- Ti4IrCu (P4/mmm): PBEsol+SOC D(E) averaged from about 0.2 eV below to about 0.2 eV above EF 0.556 states/eV per atom